DFT results

[r²SCAN] PdSn3 on ZnO(000-1): interface energy per unit area = 0.95 J/m^2
[r²SCAN] ScPt3 on β-Ga2O3(100): interface energy per unit area = 0.57 J/m^2